[PET-OMat-S (machine-learned potential)] Fe3In2 in R-3m (remark: without LO-TO splitting): ω_max(Γ) = 248 cm^-1